Calculated properties

compound	system	theory	remark	saddle-point energy with respect to the gaseous reactant [eV]
reaction HCHO* → HCO* + H* on Ru(0001) precovered with 1.3 DMPD per nm²	1.59 nm² cell, dmpd: 2,4-dimethylpentadienyl	rev-vdW-DF2	this method missed its lab check on clean surfaces' barriers; any barrier to entering the layer is left out	-1.18
elementary step CH3CH(CH3)OH* → CH3CH(CH2)OH* + H* on Ir(111) precovered with 1.9 cyclopentadienyl groups per nm²	supercell area of 1.61 nm²	RPBE//rev-vdW-DF2	the layer has a lower arrangement that the search missed	1.52
the reaction N2H4* → NH2NH* + H* on Mo(110) precovered with 2.3 (EtCp) per nm²	1.75 nm² cell	r²SCAN+rVV10//rev-vdW-DF2	the same calculation in rev-vdW-DF2 missed its lab check on clean surfaces' barriers; any barrier to entering the layer is left out	-0.65
reaction Ti(N(CH3)2)3(Cp)* → Ti(N(CH3)2)3* + (Cp)* on Si/Ti-terminated C54-TiSi2(131) (axes a < b < c)	-	RPBE//rev-vdW-DF2	-	0.42
surface reaction CH3CH2I_ads → CH3CHI_ads + H_ads on Rh(111) with 9.9 × 10¹⁴ cm⁻² of preadsorbed F	supercell area of 1.01 nm²	optB88-vdW//rev-vdW-DF2	the same calculation in rev-vdW-DF2 missed its lab check on clean surfaces' barriers; any barrier to entering the layer is left out	-0.83